Computed values

Calculations on Mo$_7$TiN$_{12}$ in Cm with PBEsol yield a net spin moment of 0.00 Bohr magnetons per atom. With r2SCAN, we obtain for Al$_2$Zn$_3$MgAgLiO$_8$ in P2 a net spin moment of 0.00 Bohr magnetons per atom. Calculations on Ga$_2$Cu$_2$Si$_3$P$_4$S$_4$ in P$\bar{4}$ with HSE06 yield a net spin moment of 0.00 Bohr magnetons per atom. With PBEsol, we obtain for Hg$_2$W$_8$V$_4$Ti in C2/m a net spin moment of 0.00 Bohr magnetons per atom. With r2SCAN+rVV10, we obtain for Re$_3$Si$_4$Te$_3$ in Im$\bar{3}$m a net spin moment of 0.00 Bohr magnetons per atom. With r2SCAN, we obtain for Ti$_9$S$_{18}$H in P3m1 a net spin moment of 0.00 Bohr magnetons per atom. With r2SCAN+U, we obtain for Mo$_2$IrScO$_8$ in C2/m a net spin moment of 0.00 Bohr magnetons per atom. With r2SCAN, we obtain for AlLa$_2$BaO$_4$N in I4/mcm a net spin moment of 0.00 Bohr magnetons per atom.